Calculated properties

* barium manganese titanium oxide Ba4MnTiO8 (space group #65): r2SCAN+U bulk modulus B0 112 GPa
* ScInN2 (space group Pmc21): PBEsol, with the gap widened to HSE06's electronic part of the relative permittivity after widening the bandgap to that of HSE06 5.8, ε_static (Eg widened to the HSE06 value) 12.0